Computed values

r2SCAN on r2SCAN+rVV10 geometries predicts that a free-standing (111) film of 3 cation layers cut from monoclinic (P21/c) ZrO2 (with 4 × (O replaced by 2 F) on each face per 49 Å² cell) (remark: not checked against measurements) has a surface energy γ (mean of both faces, relative to the crystal and free HF and H2O at 0 K) of -0.94 J m-2, an excess energy over the bulk monoclinic (P21/c) polymorph and free HF and H2O molecules at 0 K of -484.6 meV per cation, a surface reaction energy for HF on the bare film, per O swapped for 2 F with H2O eliminated (negative if downhill) of -1.747 eV and a magnitude of the vacuum potential step across the slab of 0.00 eV.
PBEsol on r2SCAN+rVV10 geometries gives a freestanding Hf0.5Zr0.5O2 membrane with (010) faces and 5 cation layers, derived from the monoclinic P21/c polymorph (plane-by-plane Hf/Zr ordering, uncovered surfaces) (remark: not checked against measurements; it may have no barrier to the lower form; only metastable) a surface energy γ (mean of both faces) of 1.72 J m-2, a total energy relative to the bulk m-phase (P21/c) of 571.3 meV per cation and a magnitude of the vacuum potential step across the slab of 0.19 eV.
r2SCAN+rVV10 predicts that a free-standing HfO2 slab (parent phase: non-polar orthorhombic Pbcn, orientation: (111), cation layers: 5) (orientation given in the axes of a 4.9 × 5.7 × 5.2 Å cell, both faces clean) (remark: not checked against measurements) has a surface energy γ (mean of both faces) of 1.71 J m-2, a total energy relative to the bulk m-phase (P21/c) of 632.9 meV per cation, a parent bulk phase energy with the monoclinic (P21/c) bulk set to zero of 120.4 meV per cation and a magnitude of the vacuum potential step across the slab of 0.00 eV.
r2SCAN on r2SCAN+rVV10 geometries gives an isolated TiO2(001) slab of 7 cation planes built from the α-PbO2-like Pbcn phase (orientation given in the axes of a 4.5 × 5.5 × 4.9 Å cell, both faces clean) (remark: not checked against measurements) a surface energy γ (mean of both faces) of 1.32 J m-2 and a magnitude of the vacuum potential step across the slab of 0.00 eV.